[LC-ωPBE-D3(BJ)/SMD//B3LYP-D4 with no outer waters] [V(H2O)6]³⁺ + C6H5O7³⁻ ⇌ [V(C6H5O7)(H2O)3] + 3 H2O (aq), ligand, in any protonation state: citrate (remark: the same calculation in ωB97M-V/SMD missed its lab check; the method's mean absolute error on like measurements is 10.4 log units): log10 of the binding constant at 25 °C = 39.9
[r²SCAN-D4/SMD//B3LYP-D4 with 12 explicit outer waters] aqueous-phase complex formation equilibrium [Fe(H2O)6]³⁺ + C7H5O2⁻ ⇄ [Fe(C7H5O2)(H2O)5]²⁺ + H2O, ligand, in any protonation state: benzoate (remark: the same calculation in ωB97M-V/SMD missed its lab check; the method's mean absolute error on like measurements is 2.9 log units): log10 of the binding constant at 25 °C = 7.4